| Crystal | Space group | System | Functional | Remark | Result |
|---|---|---|---|---|---|
| InP (indium(III) phosphide) | - | N(i) diffusion, path: the lowest for long-range travel, charge +1 | r2SCAN | a change of spin could lower the barrier | migration barrier 1.55 eV |
| V2N (divanadium nitride) | P-31m | Na diffusion by exchange with a vacancy, on the V sublattice, in a pair with one V vacancy | RPBE on r2SCAN geometries | not checked against measurements; activation energies built on it missed their lab check | migration barrier (in all three dimensions) 3.12 eV; top of the highest hop in which the guest moves (above the lowest guest-vacancy pair) 1.49 eV |
| TaC (tantalum monocarbide) | Fm-3m | Nb(i) diffusion | r2SCAN | not checked against measurements | migration barrier (in all three dimensions) 0.37 eV; solution energy at the highest saddle (against bulk Nb) 12.20 eV |
| diffusion of the pair of substitutional As and a vacancy on Si sites in bulk tetragonal MoSi2 | - | - | r2SCAN | this method missed its lab check | migration barrier 0.91 eV |
| TaN (tantalum mononitride) | P-6m2 | Mg(i) diffusion | PBEsol on r2SCAN geometries | not checked against measurements | migration barrier (within the (001) plane) 3.05 eV; upper bound on the migration barrier (in all three dimensions) 4.62 eV; solution energy at the highest saddle (against bulk Mg) 13.11 eV |
| ZnO (zinc(II) oxide) | - | migration of the Sc(Zn)–Va(Zn) pair, path: the lowest for long-range travel within one plane, charge -1 | r2SCAN | not checked against measurements | migration barrier 1.22 eV |
| HfC (hafnium monocarbide) | Fm-3m | Cd(i) diffusion | optB86b-vdW on r2SCAN geometries | not checked against measurements | migration barrier (in all three dimensions) 2.96 eV; solution energy at the highest saddle (against bulk Cd) 12.10 eV; energy of the true interstitial above the lowest form, where it takes a host atom's site 1.70 eV; migration barrier as a true interstitial, never resting on a host atom's site 1.26 eV |
| diffusion of the pair of substitutional La and a vacancy on Hf sites in bulk monoclinic HfO2 | - | Q = -5 | HSE06 | the same calculation in r2SCAN missed its lab check; no finite-size charge correction | migration barrier 3.56 eV |
| diffusion of the interstitial O along the coincidence interface of tetragonal MoSi2(110) with β-Si3N4(0001) | - | domain-matched at 3:1 surface unit cells, 29.9° twist, Si3N4 carrying strains of 3.1% and 2.8% | RPBE | the same calculation in r2SCAN missed its lab check; an idealized interface; some host atoms leave their sites in the lowest form | migration barrier (along [-111]) 1.27 eV; migration barrier (in the plane, perpendicular to [-111]) 1.27 eV; migration barrier in the easiest direction minus the bulk's 0.46 eV; migration barrier in the easiest direction minus the bulk's, plus the segregation energy -3.09 eV |
| TiC (titanium monocarbide) | Fm-3m | Rh diffusion by exchange with a vacancy, substitutional on the Ti site, paired with V_Ti | optB86b-vdW on r2SCAN geometries | not checked against measurements; an upper bound; a lower path may be missing; activation energies built on it missed their lab check | migration barrier (in all three dimensions) 5.20 eV; top of the highest hop in which the guest moves (above the lowest guest-vacancy pair) 4.51 eV |
| IrO2 | P42/mnm | Sb migration by the interstitial mechanism | optB86b-vdW on r2SCAN geometries | not checked against measurements; a structure wasn't relaxed in its final electronic state | migration barrier (along [001]) 0.57 eV; migration barrier (in all three dimensions) 1.89 eV; solution energy at the highest saddle (against bulk Sb) 5.72 eV; energy of the true interstitial above the lowest form, where it takes a host atom's site 0.37 eV; migration barrier as a true interstitial, never resting on a host atom's site 0.21 eV |
| Si2N2O (disilicon dinitride oxide) | Cmc2_1 | B(i) diffusion, path: the lowest for long-range travel along one line, charge +3 | HSE06 | not checked against measurements | migration barrier 1.67 eV |
| VN (vanadium mononitride) | P-6m2 | Pd(i) diffusion | RPBE on r2SCAN geometries | not checked against measurements | migration barrier (in all three dimensions) 0.98 eV; solution energy at the highest saddle (against bulk Pd) 13.47 eV; energy of the true interstitial above the lowest form, where it takes a host atom's site 0.36 eV; migration barrier as a true interstitial, never resting on a host atom's site 1.52 eV |
| NbSi2 | P6222 | Ta migration by the interstitial mechanism | r2SCAN | not checked against measurements | migration barrier (along [001]) 1.00 eV; migration barrier (in all three dimensions) 1.29 eV; solution energy at the highest saddle (against bulk Ta) 5.62 eV; energy of the true interstitial above the lowest form, where it takes a host atom's site 0.10 eV; migration barrier as a true interstitial, never resting on a host atom's site 0.89 eV |
| ScAl | Pm-3m | Cu diffusion by exchange with a vacancy, substitutional on the Al site, paired with V_Al | optB86b-vdW on r2SCAN geometries | not checked against measurements; the whole cell distorts, so it may depend on the cell's size; activation energies built on it missed their lab check | migration barrier (in all three dimensions) 2.51 eV; top of the highest hop in which the guest moves (above the lowest guest-vacancy pair) 2.51 eV |
| Re (rhenium) | P6_3/mmc | Y diffusion by exchange with a vacancy, substitutional on the Re site, paired with V_Re | RPBE on r2SCAN geometries | not checked against measurements | migration barrier (along [001]) 1.94 eV; upper bound on the migration barrier (in all three dimensions) 1.99 eV; top of the highest hop in which the guest moves (above the lowest guest-vacancy pair) 1.94 eV |
| transport of a substitutional P atom with an accompanying vacancy on the Rh sublattice along the Σ3 (111)[1-10] symmetric tilt grain boundary of CsCl-prototype RhAl | - | - | RPBE | not checked against measurements | migration barrier (along [1-10]) 1.55 eV; migration barrier (along [11-2]) 1.55 eV; migration barrier in the easiest direction minus the bulk's -1.54 eV; migration barrier in the easiest direction minus the bulk's, plus the segregation energy -3.56 eV |
| Ta2N | P-31m | Bi migration by the vacancy mechanism, on Ta's site, paired with a vacancy of Ta | r2SCAN | not checked against measurements; activation energies built on it missed their lab check | migration barrier (within the (001) plane) 4.56 eV; upper bound on the migration barrier (in all three dimensions) 5.25 eV; top of the highest hop in which the guest moves (above the lowest guest-vacancy pair) 4.35 eV |
| Ag (elemental silver) | Fm-3m | K diffusion by exchange with a vacancy, substitutional on the Ag site, paired with V_Ag | RPBE on r2SCAN geometries | not checked against measurements | migration barrier (in all three dimensions) 0.57 eV; top of the highest hop in which the guest moves (above the lowest guest-vacancy pair) 0.02 eV; solute-vacancy binding energy (positive if they attract) 0.41 eV |
| diffusion of the interstitial H along the (113) twin boundary in C54 TiSi2 | - | with a the shortest axis and c the longest | r2SCAN | not checked against measurements | migration barrier (along [1-10]) 0.89 eV; migration barrier (in the plane, perpendicular to [1-10]) 0.94 eV; migration barrier in the easiest direction minus the bulk's 0.50 eV; migration barrier in the easiest direction minus the bulk's, plus the segregation energy -0.10 eV |
| NbC (niobium(IV) carbide) | Fm-3m | Zn diffusion by exchange with a vacancy, substitutional on the Nb site, paired with V_Nb | optB86b-vdW on r2SCAN geometries | not checked against measurements; activation energies built on it missed their lab check | migration barrier (in all three dimensions) 4.35 eV; top of the highest hop in which the guest moves (above the lowest guest-vacancy pair) 0.71 eV |
| diffusion of the Si self-interstitial along the Σ5 (310)[001] symmetric tilt grain boundary in fluorite CoSi2 | - | - | r2SCAN | not checked against measurements; the defect's lowest form includes an antisite, and might come apart; may depend on the cell's width | migration barrier (along [1-30]) 2.62 eV |
| ZrC (zirconium monocarbide) | Fm-3m | Cr(i) diffusion | r2SCAN | not checked against measurements | migration barrier (in all three dimensions) 1.48 eV; solution energy at the highest saddle (against bulk Cr) 7.60 eV |
| RuAl (ruthenium monoaluminide) | Pm-3m | Au diffusion by exchange with a vacancy, starting from Au_Al + V_Al, lowest-energy pair with Au moved to the Ru site | RPBE on r2SCAN geometries | not checked against measurements; a structure wasn't relaxed in its final electronic state; the lowest pair isn't fully relaxed; a lower, disordered structure isn't counted; an upper bound; activation energies built on it missed their lab check | migration barrier (in all three dimensions) 3.12 eV; top of the highest hop in which the guest moves (above the lowest guest-vacancy pair) 1.02 eV |